DFT results

MgZnS2 (P-4m2), (112) surface
functional: DFT-r2SCAN
ionization potential: 6.50 eV

rock-salt PbSe (Fm-3m), (100) surface
functional: r2SCAN+rVV10
ionization potential: 4.59 eV

SbAs3Te6(201) (P21/m)
functional: r2SCAN+rVV10
ionization potential: 4.89 eV

perovskite ZnGeO3(120) (Pnma)
functional: DFT-r2SCAN
ionization potential: 7.38 eV

BN (F-43m), (110) surface
functional: DFT-r2SCAN
ionization potential: 6.08 eV

CuGaOS (P21/c), (100) surface
functional: DFT-r2SCAN
ionization potential: 4.50 eV

Na2ZnO2(11-1) (P21/c)
functional: DFT-r2SCAN
ionization potential: 3.58 eV

ZnO2 (Pa-3), (100) surface
functional: DFT-r2SCAN
ionization potential: 5.38 eV

LiMnVO4(010) (Cmcm)
functional: r2SCAN+U
ionization potential: 6.92 eV

Er3Cu3Sb4 (I-43d), (110) surface
functional: DFT-r2SCAN
remark: 4f levels left out
ionization potential: 3.52 eV

Sn15GeS32 (R-3m), (02-21) surface
functional: DFT-r2SCAN
ionization potential: 5.69 eV

MgAl2GeN4 (Pmn21), (010) surface
functional: r2SCAN+rVV10
ionization potential: 4.95 eV

La3BiO6(010) (C2/c)
functional: DFT-r2SCAN
ionization potential: 4.75 eV

Sm2(CN2)3 (R-3c), (01-12) surface
functional: r2SCAN+rVV10
remark: 4f levels left out
ionization potential: 6.02 eV

Na7Al2Sb5 (P21/m), (100) surface
functional: r2SCAN+rVV10
ionization potential: 2.96 eV

InGaO2(0001) (R32)
functional: r2SCAN+rVV10
ionization potential: 4.18 eV